Computed values

crystal, space group, case, functional, remark, defect formation enthalpy ΔH_f [eV]
Mn2FeSSe2, P3m1, "neutral Mn-on-S antisite, 24-site supercell, all Δμ = 0 relative to the elemental phases", WC, doubtful: it includes the strain energy of another functional's geometry, 1.99